Simulation summary

[RPBE//rev-vdW-DF2] dissociation of adsorbed CH3CH2OH into CH3CHOH* and H* on Ru(0001) bearing 1.3 2,4-dimethylpentadienyl per nm², 1.59 nm² cell, dmpd: 2,4-dimethylpentadienyl (remark: the clean surface's cell may differ in width): transition-state destabilisation relative to the clean surface, both energies referenced to the gas (positive = less stable) = 0.22 eV
[harmonic transition-state theory on RPBE//rev-vdW-DF2] reaction MoCp2Cl2* → MoCp2Cl* + Cl* on Mo(110) precovered with 11.4 H per nm², 1.75 nm² cell (remark: an adsorbed state may be short-lived; may be too fast, as any rise to the separated fragments isn't counted): log10 k_f(200 °C) in s⁻¹ = 13.0, log10 k_f(300 °C) in s⁻¹ = 13.1, log10 k_f(400 °C) in s⁻¹ = 13.1
[HSE06 (partly with r2SCAN force constants) + T-matrix and Boltzmann transport] zinc-blende BP in F-43m, Cu on B's site, charge -2, no free-carrier scattering, 1e20 defects/cm³ (remark: the same calculation in r2SCAN missed its lab check on dopants that give free carriers; from a small supercell, whose images affect the defect strongly): lattice contribution to the thermal conductivity at 200 K = 266 W/m-K, lattice contribution to the thermal conductivity at 400 K = 130 W/m-K, lattice contribution to the thermal conductivity at 600 K = 93.7 W/m-K
[LAK on r2SCAN geometries] GaAlAs2 (space group P-4m2) in which Si replaces 3.12% of the Al atoms (3.4×10²⁰ cm⁻³), ordered alloy, periodic array of neutral dopants, at the undoped r2SCAN lattice, no spin-orbit coupling (remark: the same calculation in HSE06 missed its lab check): theoretical band gap change of the undoped host at the same electron concentration in a jellium background = -0.002 eV
[B3LYP-D4/C-PCM with no outer waters] [Ba(C4H5O6)(H2O)8]+ in water, tricapped trigonal prismatic, singlet, ligand bound by 1 carboxyl O, protonated at alcohol O ×2 and carboxyl O; ligand, in any protonation state: L-tartrate: maximum harmonic frequency ω_max = 3850 cm⁻¹
[rev-vdW-DF2] reaction Al(CH3CH(CH2)CH3)Cl2* → Al(CH3CH(CH2)CH3)Cl* + Cl* on Al-terminated D023-ZrAl3(110): stretched Al-Cl bond length in the TS geometry (bond breaking) = 3.15 Å, absolute value of the transition-state imaginary frequency, frozen slab = 67 cm⁻¹, net QTAIM charge on the adsorbate in the transition state = -1.31 e, E_ZPE(TS) − E_ZPE(IS) = -0.01 eV
[ωB97M-V//ωB97X-D3(BJ)] protonolysis reaction AlH(CH3)2 + HN(CH3)2 → Al(N(CH3)2)(CH3)2 + H2 in the gas phase: ΔH of reaction at 298 K = -86.6 kJ/mol, reaction Gibbs free energy (T = 100 °C, p = 1 bar) = -64.8 kJ/mol, reaction Gibbs free energy (T = 200 °C, p = 1 bar) = -59.4 kJ/mol, reaction Gibbs free energy (T = 300 °C, p = 1 bar) = -54.2 kJ/mol, reaction Gibbs free energy (T = 400 °C, p = 1 bar) = -49.3 kJ/mol
[r²SCAN] Sc_Cu substitutional defect at the Σ5(310)[001] STGB in fcc Cu, one Sc atom per 0.20 nm² of boundary, pulled along its normal at 0 K with the lateral lattice held, 40-site bicrystal 3.6 Å across at its narrowest with boundaries 12 Å apart, strain counted from the clean bicrystal's length (remark: not fully relaxed): largest void radius r_void to the nearest atomic center at ε = 30% = 2.8 Å, largest in-plane relative displacement of adjacent atoms at 30% strain = 1.9 Å